r²SCAN + transition-state theory run on an O vacancy in amorphous InGaZnO4 (cooled at 270 K/ps), mean over samples (remark: a learned potential made the glass; not checked against measurements) finished: defect diffusivity at 100 °C in charge state +2, as log10(D in cm²/s) = -20.0, defect diffusivity at 200 °C in charge state +2, as log10(D in cm²/s) = -16.1, defect diffusivity at 300 °C in charge state +2, as log10(D in cm²/s) = -13.5, defect diffusivity at 400 °C in charge state +2, as log10(D in cm²/s) = -11.7